Crystal  Space group  Case  Functional  Remark  Result
Rh_6 cluster on the clean distorted cubic TaN(100) surface  -  minimum-energy configuration found, non-reacted with the surface  r2SCAN+rVV10  this method missed its lab check; rests on an intact structure that is metastable against reacting with the surface; the program warned about an electronic state; the slab's magnetism may be an artefact; a soft, vacancy-free slab, unlike the real crystal  binding energy per atom against isolated adatoms (positive if bound) 0.53 eV; energy per atom relative to the bulk metal 0.78 eV; binding energy per atom against free atoms (positive if bound) 5.01 eV; energy to split into adsorbed clusters of 4 and 2 atoms 1.51 eV; energy to split into adsorbed clusters of 3 and 3 atoms 2.10 eV
Al substituting for Si at the (110) twin boundary in MnP-type NiSi  -  2.94 solute atoms per nm²  PBEsol + Landauer transport  the same calculation in r2SCAN missed its lab check on pure metals' clean boundaries; may not be converged  specific resistance added to the clean boundary's 0.070 fΩ m²; specific resistance 1.22 fΩ m²; mean electron reflection probability 42.9 %; Landauer conductance per area 0.3517 ×10¹⁵ S/m²
C  Fd$\bar{3}$m, cubic  perfect dislocation of pure screw character, Burgers vector 1/2⟨110⟩, line along ⟨110⟩, core structure: glide set, reconstructed with a double period, dipole array with cores 12 Å apart  dielectric-dependent r2SCAN hybrid on r2SCAN geometries  not checked against measurements  line energy (core and elastic parts) 3.475 eV/Å
gaseous SiEtF  -  name: ethylfluorosilicon  CCSD(T)//ωB97X-D3(BJ)  not checked against measurements  vertical ionization energy 8.94 eV; adiabatic ionization energy 8.60 eV; vertical electron affinity 0.29 eV; anion vertical detachment energy 0.57 eV
Hf$_4$Al$_3$  P6/mmm, hexagonal  -  rev-vdW-DF2  -  shortest Al-Al distance 2.668 Å; shortest Al-Hf distance 3.012 Å; shortest Hf-Hf distance 2.596 Å
reaction IrO(EtCp)* → IrO* + (EtCp)* on Ir(211)  -  -  harmonic transition-state theory on r2SCAN+rVV10//rev-vdW-DF2  the same calculation in rev-vdW-DF2 missed its lab check on barriers; no saddle, as the path falls straight to the products  log10 of the forward rate constant in s⁻¹ (200 °C) 12.2; log10 of the forward rate constant in s⁻¹ (300 °C) 12.3; log10 of the forward rate constant in s⁻¹ (400 °C) 12.3; log10 of the backward rate constant in s⁻¹ (300 °C, per site at unit coverages) 3.2
w-Al$_{0.67}$Sc$_{0.33}$N:Y with Y at 16.7% of cation sites  -  fully relaxed, single Al$_{24}$Sc$_{16}$Y$_8$N$_{48}$ SQS  DFT-r2SCAN  the same calculation in HSE06 missed its lab check  theoretical band gap (counting any defect levels) 3.2 eV
the gas-phase abstraction WF6 + SiCl3 → WF5 + SiCl3F  -  -  ωB97M-V//ωB97X-D3(BJ)  this method missed its lab check on transition metals' reaction enthalpies; strong spin-orbit coupling is left out  reaction enthalpy at 298 K -158.9 kJ/mol; Gibbs energy of reaction at 100 °C and 1 bar -171.2 kJ/mol; Gibbs energy of reaction at 200 °C and 1 bar -174.0 kJ/mol; Gibbs energy of reaction at 300 °C and 1 bar -176.8 kJ/mol; Gibbs energy of reaction at 400 °C and 1 bar -179.4 kJ/mol